DFT results

[r2SCAN+rVV10 on rescaled r2SCAN geometries] TiN (space group Fm-3m), O trapped at a vacancy of N, O next to 6 Ti, including the vacancy's formation, O taken from O2 gas, removed N referred to the pure element (remark: not checked against measurements): energy of solution ΔE_sol (ZPE not included) = -1.57 eV, energy of solution corrected for zero-point vibrations using r2SCAN frequencies = -1.55 eV
[RPBE on rescaled r2SCAN geometries] cubic trinickel aluminide (space group Pm-3m), interstitial fluorine atom, energetically preferred site, F with 1 Al and 3 Ni neighbors, HF as the F source, H2 released (remark: not checked against measurements; run without spin, though r2SCAN would give the crystal moments): energy of solution ΔE_sol (ZPE not included) = 3.76 eV, energy of solution corrected for zero-point vibrations using r2SCAN frequencies = 3.74 eV